Calculated properties

At the HSE06 on r²SCAN geometries level, an O atom (bonded to 1 In, 2 Ga and 2 Zn; 3.25 Å from the defect) at interstitial H (charge +1; as a hydroxyl; nearest metals Zn at 2.3 Å, In at 2.5 Å, Zn at 2.6 Å, Ga at 2.6 Å and Zn at 2.8 Å) in am-InGaZnO$_{4}$ (remark: such values missed their lab check; a learned potential made the glass) shows a ¹⁷O C_Q of 2.40 MHz.